Calculated properties

1. SrMg2Zn2 (I4/mmm), neutral Zn vacancy, 25-atom cell: r2SCAN average displacement of first-nearest-neighbor atoms away from the defect site 0.058 Å, largest displacement of a host atom 0.148 Å
2. intermetallic Pt6PdNi8 (C2/m), neutral Pt vacancy defect (site 2 of 2), 30-atom cell: r2SCAN average displacement of first-nearest-neighbor atoms away from the defect site -0.054 Å, largest displacement of a host atom 0.156 Å
3. intermetallic Mn4FeNi5 (C2/m), neutral Ni vacancy defect (site 3 of 3), 30-atom cell: PBEsol average displacement of first-nearest-neighbor atoms away from the defect site -0.021 Å, largest displacement of a host atom 0.120 Å
4. ordered Ag7Sn0.5Ge0.5 (Amm2), neutral antisite Sn on the Ag sublattice (site 4 of 7), 32-atom cell: r2SCAN average displacement of first-nearest-neighbor atoms away from the defect site 0.041 Å, largest displacement of a host atom 0.140 Å